First-principles data

[r2SCAN+rVV10] Zn2(NH2)F3 in Cm, no. 8: formation energy = -1.62 eV/atom
[r2SCAN+rVV10] Hf3TiN2Cl4 in P3m1, no. 156: formation energy = -1.90 eV/atom